Calculated properties

Q: What does HSE06 ΔSCF on r²SCAN+rVV10 geometries give for an F atom (in CF2O; bonded to C; one of 2 alike) of reacted COF2 (turned into CHF2O2 (with OH from the slab, on Si)) on SiO2(101) (α-cristobalite, single SiOH: 4.9 nm⁻²) (θ = 0.61 nm⁻²) (remark: its lab check passed, but had no case like this; other products may be lower)?
A: The core-level F 1s binding energy (from the vacuum level of the adsorbate-free surface, calibrated to one measured line) is 692.99 eV.

Q: What does r2SCAN give for the 12 O atoms (those within 4 Å of the defect) at an O vacancy holding one H (charge +1; as H on metal; the missing O was bonded to 1 Ga and 2 Zn; nearest metals Ga at 1.6 Å, Zn at 2.0 Å, Zn at 2.1 Å, Zn at 3.4 Å and Ga at 3.6 Å) in reduced-density amorphous InGaZnO4 (ρ = 5.24 g cm⁻³) (remark: not checked against measurements; a learned potential made the glass; without the cell's charged background, about 0.2 eV higher per unit of positive charge)?
A: The mean initial-state O 1s binding-energy shift (relative to the same atoms without the defect) is 0.13 eV.